Formula & Case & Functional & Remark & Result \\
\hline
Mo(110) with 5.4×10¹⁴ Cl/cm² on its terrace & etch step *MoCl2 + *Cl → MoCl3(g) (the Mo is an adatom, and takes Cl from the terrace), 1.12 nm² cell & rev-vdW-DF2//r²SCAN+rVV10 & not checked against measurements; the open-shell product is less sure & energy of reaction with the products at infinite separation 5.25 eV; ΔE_des of the volatile product from its most stable adsorbed configuration located 4.71 eV \\
amorphous Al2O3 surface with an OH density of 7.2 nm⁻² & reaction O-H* + WCl5 → O-WCl4* + HCl at a full inhibitor layer of acetylacetone (enol) (bound by Hacac + OH* → C5H7O2* + H2O; 3.6 per nm²), 1.11 nm² cell & HSE06-D3(BJ)//r²SCAN+rVV10 & not checked against measurements; a surface atom is drawn up, over an unknown barrier; one patch of a glass that a learned potential made; the slab has a lower form & energy change of reaction from isolated reactants to adsorbed products -0.63 eV; energy of the separated products relative to the separated reactants -0.35 eV \\
amorphous SiO2 with 4.1 OH per nm² & reaction O-H* + HfCl4 → O-HfCl3* + HCl at a full inhibitor layer of butanoic acid (bound by nPrCOOH + OH* → C4H7O2* + H2O; 3.4 per nm²), less one molecule per cell,, 1.45 nm² cell & rev-vdW-DF2//r²SCAN+rVV10 & not checked against measurements; one patch of a glass that a learned potential made; the slab has a lower form & energy change of reaction from isolated reactants to adsorbed products -0.98 eV \\
H-elimination step BH2N(C(CH3)(NCH3))(CH3)(ad) → BHN(C(CH3)(NCH3))(CH3)(ad) + H(ad) on Ru(10-15) & - & rev-vdW-DF2 & not checked against measurements; a bond is so stretched that an adsorbate may be little more than its pieces & reaction energy with each species adsorbed separately -0.28 eV \\
mono-H-terminated Si(100)-(2×1) (one H bonded to each dimer atom) & etch step (*Si)2(*SiH)CH + H2O2(g) → (*Si)2CH(OH) + *SiH(OH) (H2O2 breaking the C-Si dimer bond; C in place of the reacting Si atom), 1.18 nm² cell & ωB97M-V//r²SCAN+rVV10 & not checked against measurements & reaction energy with the separated reactants as the zero of energy -4.01 eV \\
clean W(110) & reaction Hf(MeCp)2Me(OMe) → Hf(MeCp)2(OMe)* + Me* (Hf(MeCp)2Me(OMe) = methoxo(methyl)bis(methylcyclopentadienyl)hafnium) at a full inhibitor layer of ethanol (bound by EtOH → C2H5O* + ½ H2; 6.7 per nm²), 1.48 nm² cell & r²SCAN+rVV10 & not checked against measurements; a product has no bond to the surface, and might desorb; the inhibitors move aside, over an unknown barrier & energy change of reaction from isolated reactants to adsorbed products 0.37 eV \\
the reaction CH2CH* → CH2* + CH* on Al/Sc-terminated Al3Sc(111) & - & rev-vdW-DF2 & not checked against measurements & reaction energy with each species adsorbed separately -0.30 eV \\
elementary step Mo(CO)3* + * → Mo(CO)2* + CO* on Si-terminated Mo3Si(110) & - & RPBE//rev-vdW-DF2 & this method puts whole depositions too far uphill & reaction energy with each species adsorbed separately 0.24 eV \\
CH3N(C)CH2C(CH)O* → CH3N(C)CH2CO* + CH* on Ni(111) & - & r²SCAN+rVV10//rev-vdW-DF2 & not checked against measurements & reaction energy with each species adsorbed separately 0.21 eV \\
bare TiN(100) & reaction benzotriazole → C6H4N3* + H* (by N-H scission, with the H going to the surface's N), 1.16 nm² cell & rev-vdW-DF2//r²SCAN+rVV10 & not checked against measurements & energy change of reaction from isolated reactants to adsorbed products -1.34 eV \\
the reaction CHNH* → CH* + NH* on Si/Ti-terminated C54-TiSi2(131) (axes a < b < c) & - & rev-vdW-DF2 & not checked against measurements & reaction energy with each species adsorbed separately -1.01 eV \\
formation of Ta(CH3)2Cl2* and an adsorbed nitrogen atom from Ta(CH3)2NCl2* on nitrogen-terminated ε-TaN(10-11) & - & r²SCAN+rVV10//rev-vdW-DF2 & this method puts whole depositions too far uphill & reaction energy with each species adsorbed separately 0.42 eV \\
the reaction HCOOH* → HCOO* + H* on Rh(111) & - & rev-vdW-DF2 & not checked against measurements & reaction energy with each species adsorbed separately -0.62 eV \\
NH3* dissociation to NH2* + H* on F/Ir(111) with 7.8 F atoms/nm² & 1.03 nm² cell & rev-vdW-DF2 & not checked against measurements & reaction energy with each species adsorbed separately 1.20 eV \\
reaction AlH2(acac)* → AlH(acac)* + H* on Al-terminated θ-CuAl2(001) & acac: acetylacetonate & optB88-vdW//rev-vdW-DF2 & this method puts whole depositions too far uphill; the surface itself rearranges & reaction energy with each species adsorbed separately 0.09 eV \\
reaction Mo((CH3)3CN)2(N(CH3)2)2* → Mo((CH3)3CN)(N(CH3)2)2* + (CH3)3CN* on Si-terminated hexagonal MoSi2(10-11) & - & RPBE//rev-vdW-DF2 & this method puts whole depositions too far uphill & reaction energy with each species adsorbed separately -1.49 eV \\